Calculated properties

Task: estimate the HSE06 ΔSCF on r2SCAN geometries result for the vacancy–sulfur complex (V_C–S_C) in 4H-SiC (4H polytype, charge 0, on the C site with 4 Si at 1.88 to 1.90 Å, atom: S with 4 Si at 2.15 to 2.45 Å, part of the defect) (remark: such values missed their lab check, which had only other elements).
Answer: S 2p BE shift referenced to the sulfur-on-carbon defect with charge +2 -1.48 eV

Q: What does r2SCAN ΔSCF give for Se on S's site next to Se on S's site in 2H-MoS2 (P63/mmc) (2H polytype, at the measured lattice, charge 0, atom: S with 3 Mo at 2.40 Å, 5.5 Å from the defect) (remark: such values missed their lab check, which had only other elements)?
A: The S 2p BE shift vs. pristine crystal is -0.04 eV, the S 2p BE shift due to initial-state effects, relative to the perfect lattice is -0.03 eV and the ΔE_B(S 2p) due to final-state effects (vs. the pristine host) is -0.01 eV.